First-principles data

* PdCu3 (space group P6_3/mmc, hexagonal): DFT-r2SCAN density 9.96 g/cm³, energy above competing phases 11 meV/atom, cohesive energy 4.04 eV/atom, states at Fermi level 0.35 per eV per atom
* Ge2Sb (space group Cmcm, orthorhombic): DFT-r2SCAN density 5.37 g/cm³, energy above competing phases 141 meV/atom, cohesive energy 3.29 eV/atom, states at Fermi level 0.18 per eV per atom
* MgSi2C2 (space group R-3m, rhombohedral): DFT-r2SCAN density 3.08 g/cm³, energy above competing phases 91 meV/atom, cohesive energy 5.40 eV/atom
* Ag2CuPO4 (space group P1, triclinic): DFT-r2SCAN density 6.10 g/cm³, energy above competing phases 67 meV/atom, cohesive energy 4.30 eV/atom
* β-V2O5 (space group P21/m): r2SCAN+U+rVV10 density 3.87 g/cm³, energy above competing phases 16 meV/atom; vs experimental value: V2O5 (Pmmn): density 3367 kg/m³ (298 K)
* AlTa3N4 (space group P63/mmc): DFT-r2SCAN density 12.87 g/cm³, energy above competing phases 65 meV/atom, cohesive energy 7.19 eV/atom, states at Fermi level 0.01 per eV per atom
* Be4PoSe3 (space group Pmm2): r2SCAN+rVV10 density 5.30 g/cm³, energy above competing phases 51 meV/atom, cohesive energy 3.95 eV/atom
* Sc5Ru3 (space group P6_3/mcm, hexagonal): DFT-r2SCAN density 5.82 g/cm³, energy above competing phases 93 meV/atom, cohesive energy 5.33 eV/atom, states at Fermi level 0.67 per eV per atom
* Rh4Zn2SnGe (space group P4/mmm, tetragonal): r2SCAN+rVV10 density 10.84 g/cm³, energy above competing phases 32 meV/atom, cohesive energy 4.81 eV/atom, states at Fermi level 0.29 per eV per atom
* Ta2NiRh2Ir3 (space group P-4m2, tetragonal): DFT-r2SCAN density 17.50 g/cm³, energy above competing phases 4 meV/atom, cohesive energy 7.26 eV/atom, states at Fermi level 0.45 per eV per atom
* Ti9C6Bi2 (space group C2/m, monoclinic): DFT-r2SCAN density 6.44 g/cm³, energy above competing phases 9 meV/atom, cohesive energy 6.26 eV/atom, states at Fermi level 0.43 per eV per atom
* Sc3Co2C3 (space group I4/mmm, tetragonal): DFT-r2SCAN density 4.59 g/cm³, energy above competing phases 110 meV/atom, cohesive energy 5.90 eV/atom, states at Fermi level 0.29 per eV per atom
* Nb15O37 (space group C2/m, monoclinic): DFT-r2SCAN density 4.50 g/cm³, energy above competing phases 3 meV/atom, cohesive energy 6.76 eV/atom, states at Fermi level 0.13 per eV per atom
* Ti2InO (space group P6_3/mmc, hexagonal): r2SCAN+rVV10 density 6.67 g/cm³, cohesive energy 5.31 eV/atom, states at Fermi level 0.681 per eV per atom
* SnO(SO4) (space group C2/c, monoclinic): DFT-r2SCAN density 4.34 g/cm³, energy above competing phases 42 meV/atom, cohesive energy 4.41 eV/atom
* Sc6Ni13Pt3Si7 (space group R3m, rhombohedral): DFT-r2SCAN density 7.83 g/cm³, energy above competing phases 33 meV/atom, cohesive energy 5.45 eV/atom, states at Fermi level 0.63 per eV per atom